tetragonal CaIn₆Sn (space group P4/mmm), magnesium-for-indium substitution (site 1 of 2), substituted fraction x = 1/24 by HSE06 (remark: doubtful) → DOS within ~0.4 eV of EF 0.378 states/eV per atom
Ca2Zn3Ga4Si (space group C222), Cd substituting for Ga (site 3 of 3), 1 in 12 by r2SCAN → lattice parameter a 5.826 Å, b lattice parameter 5.830 Å, lattice constant c 11.12 Å, average distance from the dopant site to its 5 nearest neighbors 2.657 Å, change in average atomic volume 1.434 %
Ni3Pb2S2 (space group R-3m), Zn substituting for Ni, 1 in 12 by HSE06 (remark: doubtful: it includes the strain energy of another functional's geometry) → ΔE_sub 0.82 eV
tetragonal Ti₂NbMn₃ (space group P4/mmm) by PBEsol → DOS within ~0.4 eV of EF 0.965 states/eV per atom
tetragonal Cs₂CuAuCl₂Br₄(100) surface (space group I4/mmm), 7.5-Å-thick slab by r2SCAN+D3(BJ)+SOC → surface energy 0.23 J/m2
SrAl4O7 (space group C2/c), Na substituting for Sr, 1 in 4 by HSE06 → ΔE_sub 5.50 eV
hexagonal Cu₃Sn (space group P6₃/mmc), iron-for-tin substitution, substituted fraction x = 1/6 by LDA → DOS within ~0.4 eV of EF 0.374 states/eV per atom, spin polarisation of the electronic states near the Fermi level -28.63 %, total spin moment per cell 2.96 μ_B, highest spin magnetic moment among all atomic sites 2.663 μ_B
monoclinic ordered Sc₄Pt₂CuZn₀.₅Cd₀.₅ (space group P2/m) by HSE06 → theoretical band gap 0.00 eV
cubic CaPo (space group Fm3̄m) by HSE06 (remark: doubtful: the differences between the cells may be largely numerical noise or rounding) → bulk modulus 33 GPa
cubic Au₁₂Ge (space group Im3̄), gallium-for-gold substitution, substituted fraction x = 1/24 by r2SCAN+rVV10+SOC (remark: doubtful: it includes the strain energy of another functional's geometry) → ΔE_sub -0.62 eV
rhombohedral La₂Y₃ (space group R3̄m) by PBEsol → DOS within ~0.2 eV of EF 1.317 states/eV per atom, Hill shear modulus 24.32 GPa, Young's modulus (Voigt–Reuss–Hill average) 59.78 GPa, C11 75.74 GPa, C12 19.19 GPa, C13 15.99 GPa
monoclinic K₄HClBr₂ (space group P2/m), neutral vacant bromine site (site 2 of 2), 32 atoms/cell by r2SCAN+D3(BJ) → theoretical largest eigenvalue gap in the neighborhood of the Fermi level 2.774 eV, theoretical highest occupied to lowest unoccupied eigenvalue gap 0.768 eV
triclinic ordered NbWS₂.₅Se₁.₅ (space group P1), phosphorus-for-selenium substitution (site 1 of 3), substituted fraction x = 1/6 by r2SCAN-L → DOS within ~0.4 eV of EF 0.524 states/eV per atom
rock-salt NpTe(110) surface, 12.9-Å-thick slab by LDA (remark: doubtful) → DOS within ~0.2 eV of EF 4.823 states/eV per atom, spin polarisation of the electronic states near the Fermi level 89.81 %
monoclinic Sc₂In₃GaN₆ (space group Pm), neutral vacant scandium site (site 1 of 2), 24 atoms/cell by PBEsol (remark: doubtful: the moment doesn't fit the electron count, so bands are partly filled on this k-mesh) → total spin moment per cell 1.901 μ_B, highest spin magnetic moment among all atomic sites 0.332 μ_B
YBr₃, neutral bromine antisite on the yttrium site in a sheet, 32 atoms/cell by PBEsol → total spin moment per cell 2 μ_B, highest spin magnetic moment among all atomic sites 0.708 μ_B
rhombohedral CsRb₂Ag₃Sb₂ (space group R3̄m) by HSE06 → bulk modulus 17 GPa
A15 Mo3Al (space group Pm-3n), W substituting for Al, 1 in 8 by optB88-vdW (remark: doubtful: it includes the strain energy of another functional's geometry) → ΔE_sub 1.62 eV
Pt2BiTe3 (space group P-3m1), neutral Te-on-Bi antisite, 36-atom cell by r2SCAN → mean radial shift ⟨Δr⟩ of the defect's first neighbours (negative if inward) -0.031 Å, largest host-atom relaxation distance 0.069 Å
Ti4FeNi, (110) film, about 8 Å thick, with Cr for the outermost Fe by HSE06 → theoretical band gap 0.00 eV
monoclinic Cs₄LiNi₅S₈ (space group Pm), pair in the close arrangement by r2SCAN+rVV10 (remark: doubtful: it includes the strain energy of another functional's geometry) → pair interaction energy (negative = attractive) 0.626 eV
tetragonal RuIrCu₂Al₈ (space group P422), cobalt-for-copper substitution (next to 8 Al and 2 Ru), substituted fraction x = 1/8 by MS1 → DOS within ~0.4 eV of EF 0.424 states/eV per atom
rhombohedral Ti₃W₄(0001) surface (space group R3̄m), 12.7-Å-thick slab by r2SCAN → E_vac − EF 4.54 eV
CuO2 (space group R-3m), sheet, 4 layers by r2SCAN+D3(BJ) → cleaving energy 0.61 J/m2